{"formula": "Zn2CdO3", "sg": "P3m1, #156", "case": "neutral Cd vacancy defect (site 2 of 2), 36-atom cell", "xc": "revPBE", "remark": "doubtful: the moment doesn't fit the electron count, so bands are partly filled on this k-mesh", "net spin moment of the cell [μB]": 1.777, "largest spin moment on one atom [μB]": 0.420}
{"formula": "CoFe4", "sg": "I4/m, #87", "case": "neutral O interstitial, 25-atom cell", "xc": "HSE", "net spin moment of the cell [μB]": 66.29, "largest spin moment on one atom [μB]": 3.080}
{"formula": "calcite-type sodium nitrate", "case": "Ge dopant on a N site, 1 in 6", "xc": "GGA-PBE", "net spin moment of the cell [μB]": 0.997, "largest spin moment on one atom [μB]": 0.225}
{"formula": "magnesium metasilicate", "sg": "C2/m, #12", "case": "Al dopant on a Si site, 25% Al", "xc": "GGA-PBE", "net spin moment of the cell [μB]": 1, "largest spin moment on one atom [μB]": 0.499}
{"formula": "tantalum pentoxide", "sg": "Cmmm, #65", "case": "N dopant on an O site (site 3 of 3), under +0.8% of biaxial strain in the (001) plane, 20% N", "xc": "GGA-PBE", "remark": "doubtful", "net spin moment of the cell [μB]": 0.143, "largest spin moment on one atom [μB]": 0.075}
{"formula": "ferroelectric orthorhombic zirconia", "case": "Nb dopant on a Zr site, 25% Nb", "xc": "GGA-PBE", "net spin moment of the cell [μB]": 1, "largest spin moment on one atom [μB]": 0.394}
{"formula": "InGa6Sb7", "sg": "Imm2", "case": "Se substituting for Sb (site 2 of 4), 14.3% Se", "xc": "GGA-PBEsol", "remark": "doubtful", "net spin moment of the cell [μB]": 0.189, "largest spin moment on one atom [μB]": 0.044}
{"formula": "chalcopyrite copper gallium sulfide", "case": "neutral H interstitial, 32-atom cell", "xc": "rSCAN", "remark": "doubtful", "net spin moment of the cell [μB]": 1}